First-principles data

## clean monoclinic HfO<sub>2</sub>(001), ordered monolayer of the carboxylic acid C12H22O2 (R-COOH → RCOO* + H*, R = undec-10-enyl, H* on a surface anion), 2.53 × 10¹⁴ molecules/cm², 2 per cell
optB88-vdW on rev-vdW-DF2 geometries results
remark: not checked against measurements; the surface may rebuild to a lower form; includes a rearrangement of the surface
average reaction energy per adsorbate (uncoated surface and gas as reference, negative = favourable): -3.72 eV

## bare wurtzite ZnO(10-10), ordered monolayer of the sulfonic acid C10H5F17O3S (R-SO3H → RSO3* + H*, R = 1H,1H,2H,2H-perfluorodecyl, H* on a surface anion), 2.39 × 10¹⁴ molecules/cm², 2 per cell
r2SCAN+rVV10 on rev-vdW-DF2 geometries results
remark: not checked against measurements
average reaction energy per adsorbate (uncoated surface and gas as reference, negative = favourable): -3.75 eV

## bare rutile TiO2(110), ordered monolayer of the sulfonic acid C4H10O3S (R-SO3H → RSO3* + H*, R = butyl, H* on a surface anion), 5.23 molecules per nm², 2 per cell
BEEF-vdW on rev-vdW-DF2 geometries results
remark: not checked against measurements; sensitive to the slab's thickness; not every molecule is bonded to the surface; protons moved, so the layer isn't quite the equation's product
average reaction energy per adsorbate (uncoated surface and gas as reference, negative = favourable): -1.21 eV

## unpassivated (110) face of rutile-structured SnO<sub>2</sub>, ordered monolayer of the carboxylic acid C13H10O2 (R-COOH → RCOO* + H*, R = biphenyl-4-yl, H* on a surface anion), 2.33 × 10¹⁴ molecules/cm², 1 per cell
optB88-vdW on rev-vdW-DF2 geometries results
remark: not checked against measurements; sensitive to the slab's thickness
average reaction energy per adsorbate (uncoated surface and gas as reference, negative = favourable): -3.26 eV